First-principles data

Within ωB97M-V/C-PCM//B3LYP-D4, the wet-etch step in which H₂SO₄ in water breaks the Si-O bond of the SiO₂ cluster model SiF₃-OSi(OH)₃ (explicit solvation by 3 extra waters, 1 molar etchant in preassociated form, associative channel) (remark: this method missed its lab check; no saddle was found, so a constrained structure stands in for it) is found to have a Gibbs energy of the first transition state relative to the separated reactants (Si-O forms, 25 °C) of 39.6 kJ/mol.

Si-H bond breaking in SiF₃-H (etch species: HF₂⁻, solvent: water) (3 additional explicit water molecules, 1 M etchant, associative mechanism) was studied in DLPNO-CCSD(T)/CBS//B3LYP-D4 plus ωB97M-V/SMD solvation (remark: this method missed its lab check; no saddle was found, so a constrained structure stands in for it; in ωB97M-V/SMD it lies below a neighboring minimum, so is no barrier from that side), where its Gibbs energy of the first transition state relative to the separated reactants (Si-F forms, 25 °C) equals 30.5 kJ/mol.

Within r2SCAN-D4/SMD//B3LYP-D4, the Ge wet-etch step modeled by Ge-Ge cleavage of the GeF₃-GeH₃ cluster with HF in water (3 additional explicit water molecules, 1 M etchant, associative mechanism) (remark: this method missed its lab check; in ωB97M-V/SMD it lies below a neighboring minimum, so is no barrier from that side) is found to have a Gibbs energy of the first transition state relative to the separated reactants (Ge-F forms and H transfer, 25 °C) of 21.0 kJ/mol.

the aqueous oxidation of the Ge-Ge bond of GeH(GeH3)F-GeH3 (a cluster model of germanium) by peracetic acid (3 further explicit waters, etchant at 1 mol/L, multistep oxidation) was studied in ωB97M-V/SMD//B3LYP-D4 (remark: this method missed its lab check; in ωB97M-V/SMD it lies below a neighboring minimum, so is no barrier from that side), where its Gibbs energy of the first transition state relative to the separated reactants (Ge-O forms and 2 H transfers, 25 °C) equals 59.9 kJ/mol.

Within r2SCAN-D4/SMD//B3LYP-D4, the aqueous cleavage of the B-O bond of BF2-OSi(OH)3 (a cluster model of borosilicate glass) by H3PO4 (3 further explicit waters, etchant at 1 mol/L, associative path) (remark: this method missed its lab check; no saddle was found, so a constrained structure stands in for it) is found to have a Gibbs energy of the first transition state relative to the separated reactants (B-O forms and H transfer, 25 °C) of 6.5 kJ/mol and a Gibbs energy of the third transition state relative to the separated reactants (B-O breaks, 25 °C) of 30.8 kJ/mol.

Within LC-ωPBE-D3(BJ)/SMD//B3LYP-D4, the cleavage of the germanium–hydrogen bond by aqueous F⁻ in germanium modeled as a Ge(GeH₃)₂F–H cluster (3 additional explicit water molecules, 1 M etchant, associative mechanism) (remark: this method missed its lab check; no saddle was found, so a constrained structure stands in for it; in ωB97M-V/SMD it lies below a neighboring minimum, so is no barrier from that side) is found to have a Gibbs energy of the first transition state relative to the separated reactants (Ge-F forms, 25 °C) of 31.4 kJ/mol.

Within ωB97M-V/SMD//B3LYP-D4, the aqueous-phase reaction of F⁻ with GeH(SiH₃)(OH)-H (SiGe cluster model) that breaks the Ge-H bond (3 additional explicit water molecules, 1 M etchant, associative mechanism) (remark: this method missed its lab check; no saddle was found, so a constrained structure stands in for it) is found to have a Gibbs energy of the first transition state relative to the separated reactants (Ge-F forms, 25 °C) of 64.7 kJ/mol and a Gibbs energy of the second transition state relative to the separated reactants (Ge-H breaks, 25 °C) of 148.7 kJ/mol.

Within ωB97M-V/SMD//B3LYP-D4, the aqueous cleavage of the Si-O bond of SiH2(OH)-OSiH3 (a cluster model of hydrogen silsesquioxane) by acid hydrolysis with H3O⁺ (3 additional explicit water molecules, 1 M etchant, associative mechanism) (remark: this method missed its lab check; in ωB97M-V/SMD it lies below a neighboring minimum, so is no barrier from that side; probably too high, as the hydronium must stay beside the bond) is found to have a Gibbs energy of the first transition state relative to the separated reactants (Si-O forms and H transfer, 25 °C) of 78.8 kJ/mol and a Gibbs energy of the second transition state relative to the separated reactants (Si-O breaks and H transfer, 25 °C) of 76.8 kJ/mol.

aqueous-phase scission of the niobium–oxygen bond in NbO(OH)₂-ONbO(OH)₂ (a molecular model for Nb₂O₅) by the HF₂⁻ ion (3 additional explicit waters, etchant concentration 1 mol/L, via initial coordination of the entering group to the metal) was studied in LC-ωPBE-D3(BJ)/SMD//B3LYP-D4 (remark: this method missed its lab check; in ωB97M-V/SMD it lies below a neighboring minimum, so is no barrier from that side; includes the metal's uptake of water; the metal may hold too few waters; forms with a further bridge, which can be much lower, were left out), where its Gibbs energy of the first transition state relative to the separated reactants (Nb-F forms and H transfer, 25 °C) equals -3.8 kJ/mol.

the Si–N bond-breaking reaction between H₃PO₄ and Si(NH₂)F₂-NHSiH₃ (silicon nitride in the cluster approximation) under aqueous conditions (3 additional explicit water molecules, 1 M etchant, associative mechanism) was studied in r2SCAN-D4/SMD//B3LYP-D4 (remark: this method missed its lab check; the vibrations don't confirm a saddle), where its Gibbs energy of the first transition state relative to the separated reactants (Si-O forms, 25 °C) equals 23.9 kJ/mol.

the aqueous cleavage of the Si-O bond of Si(OSiH3)F2-OSiH3 (a cluster model of SiO2) by H2PO4⁻ (3 further explicit waters, etchant at 1 mol/L, associative path) was studied in ωB97M-V/C-PCM//B3LYP-D4 (remark: this method missed its lab check; in ωB97M-V/SMD it lies below a neighboring minimum, so is no barrier from that side), where its Gibbs energy of the first transition state relative to the separated reactants (Si-O forms, 25 °C) equals 22.0 kJ/mol, its Gibbs energy of the third transition state relative to the separated reactants (H transfer, 25 °C) equals 34.3 kJ/mol and its Gibbs energy of the fourth transition state relative to the separated reactants (H transfer, 25 °C) equals 29.2 kJ/mol.

F⁻-induced scission of the Si-Cl bond of the halogen-etched Si model cluster Si(SiH₃)₃-Cl in water (3 additional explicit water molecules, 1 M etchant, associative mechanism) was studied in DLPNO-CCSD(T)/CBS//B3LYP-D4 plus ωB97M-V/SMD solvation (remark: this method missed its lab check; no saddle was found, so a constrained structure stands in for it; in ωB97M-V/SMD it lies below a neighboring minimum, so is no barrier from that side), where its Gibbs energy of the first transition state relative to the separated reactants (Si-F forms, 25 °C) equals 33.5 kJ/mol.

the aqueous cleavage of the Si-H bond of Si(SiH3)(CH3)(OH)-H (a cluster model of silicon with carbon) by water (associative reaction in pure water with 3 more waters included explicitly) was studied in DLPNO-CCSD(T)/CBS//B3LYP-D4 plus ωB97M-V/SMD solvation (remark: this method missed its lab check; in ωB97M-V/SMD it lies below a neighboring minimum, so is no barrier from that side), where its Gibbs energy of the first transition state relative to the separated reactants (Si-O forms and H transfer, 25 °C) equals 116.4 kJ/mol.

the Ti-N bond-breaking reaction in wet etching of an oxidized titanium nitride surface (modeled as the cluster Ti(OH)₃-NHTi(OH)₃) by aqueous HCl (3 additional explicit water molecules, 1 M preassociated etchant, incoming ligand binds to the metal first) was studied in LC-ωPBE-D3(BJ)/SMD//B3LYP-D4 (remark: this method missed its lab check; in ωB97M-V/SMD it lies below a neighboring minimum, so is no barrier from that side; includes the metal's uptake of water; the metal may hold too few waters; forms with a further bridge, which can be much lower, were left out), where its Gibbs energy of the first transition state relative to the separated reactants (Ti-Cl forms, 25 °C) equals -33.1 kJ/mol.

the aqueous cleavage of the Ge-Ge bond of Ge(OH)3-GeH3 (a cluster model of germanium) by F⁻ (3 further explicit waters, etchant at 1 mol/L, associative path) was studied in ωB97M-V/SMD//B3LYP-D4 (remark: this method missed its lab check; in ωB97M-V/SMD it lies below a neighboring minimum, so is no barrier from that side), where its Gibbs energy of the first transition state relative to the separated reactants (Ge-F forms, 25 °C) equals 32.7 kJ/mol.

Si-N bond breaking by aqueous NH₄⁺/HF₂⁻ etchant in the Si nitride model cluster SiF₃-N(SiH₃)₂ (explicit solvation by 3 extra waters, 1 molar etchant in preassociated form, associative channel) was studied in LC-ωPBE-D3(BJ)/SMD//B3LYP-D4 (remark: this method missed its lab check; in ωB97M-V/SMD it lies below a neighboring minimum, so is no barrier from that side), where its Gibbs energy of the first transition state relative to the separated reactants (Si-F forms, 25 °C) equals 33.0 kJ/mol.

the aqueous Si-Si bond oxidation reaction SiH(SiH₃)F-SiH₃ + H₂O₂ (cluster model of silicon) (stepwise oxidative pathway, 1 M etchant, 3 added explicit waters) was studied in PBE0-D3(BJ)/SMD//B3LYP-D4 (remark: this method missed its lab check; in ωB97M-V/SMD it lies below a neighboring minimum, so is no barrier from that side), where its Gibbs energy of the first transition state relative to the separated reactants (Si-O forms and H transfer, 25 °C) equals 37.8 kJ/mol.

the aqueous cleavage of the Si-H bond of Si(OSiH3)(SiH3)2-H (a cluster model of silicon's native oxide) by water (associative reaction in pure water with 3 more waters included explicitly) was studied in r2SCAN-D4/SMD//B3LYP-D4 (remark: this method missed its lab check; in ωB97M-V/SMD it lies below a neighboring minimum, so is no barrier from that side), where its Gibbs energy of the first transition state relative to the separated reactants (Si-O forms and 2 H transfers, 25 °C) equals 80.2 kJ/mol.

the H₂O₂-induced oxidation in water of the Ga–P linkage in a GaCl₂(H₂O)–PH₂ cluster representing GaP (stepwise oxidative pathway, 1 M etchant, 3 added explicit waters) was studied in ωB97M-V/C-PCM//B3LYP-D4 (remark: this method missed its lab check; probably too high, as this functional overestimates saddles with a long O-O bond; includes the metal's uptake of water; the metal may hold too few waters), where its Gibbs energy of the first transition state relative to the separated reactants (P-O forms, O-O breaks and H transfer, 25 °C) equals 99.1 kJ/mol.

Within LC-ωPBE-D3(BJ)/SMD//B3LYP-D4, water-induced Ge–O bond scission in aqueous Ge(OH)₃-OGeH₃ (a molecular model of GeO₂) (associative reaction in pure water with 3 more waters included explicitly) (remark: this method missed its lab check; in ωB97M-V/SMD it lies below a neighboring minimum, so is no barrier from that side) is found to have a Gibbs energy of the first transition state relative to the separated reactants (Ge-O forms, 25 °C) of 38.0 kJ/mol, a Gibbs energy of the second transition state relative to the separated reactants (2 H transfers, 25 °C) of 65.0 kJ/mol and a Gibbs energy of the third transition state relative to the separated reactants (H transfer, 25 °C) of 61.5 kJ/mol.

the aqueous cleavage of the Ge-Si bond of Ge(OSiH3)3-SiH3 (a cluster model of SiGe under its native oxide) by F⁻ (3 additional explicit water molecules, 1 M etchant, associative mechanism) was studied in PBE0-D3(BJ)/SMD//B3LYP-D4 (remark: this method missed its lab check; no saddle was found, so a constrained structure stands in for it; in ωB97M-V/SMD it lies below a neighboring minimum, so is no barrier from that side), where its Gibbs energy of the first transition state relative to the separated reactants (Ge-F forms, 25 °C) equals 31.8 kJ/mol.

Within ωB97M-V/SMD//B3LYP-D4, the aqueous oxidation of the Si-H bond of Si(OSiH3)(SiH3)(OH)-H (a cluster model of silicon with oxygen) by H2O2 (stepwise oxidative pathway, 1 M etchant, 3 added explicit waters) (remark: this method missed its lab check; in ωB97M-V/SMD it lies below a neighboring minimum, so is no barrier from that side) is found to have a Gibbs energy of the first transition state relative to the separated reactants (Si-O forms and H transfer, 25 °C) of 58.6 kJ/mol.

Within ωB97M-V/SMD//B3LYP-D4, the aqueous cleavage of the Ge-Ge bond of GeH(GeH3)F-GeH3 (a cluster model of germanium) by F⁻ (3 further explicit waters, etchant at 1 mol/L, associative path) (remark: this method missed its lab check; no saddle was found, so a constrained structure stands in for it; in ωB97M-V/SMD it lies below a neighboring minimum, so is no barrier from that side) is found to have a Gibbs energy of the first transition state relative to the separated reactants (Ge-F forms, 25 °C) of 33.1 kJ/mol.

the aqueous cleavage of the Si-O bond of SiH-O at a corner of the cage Si4O6, whose other corners bear H (a cluster model of hydrogen silsesquioxane) by H3PO4 (3 additional explicit water molecules, 1 M etchant, associative mechanism) was studied in LC-ωPBE-D3(BJ)/SMD//B3LYP-D4 (remark: this method missed its lab check; in ωB97M-V/SMD it lies below a neighboring minimum, so is no barrier from that side), where its Gibbs energy of the first transition state relative to the separated reactants (Si-O forms, 25 °C) equals 33.1 kJ/mol.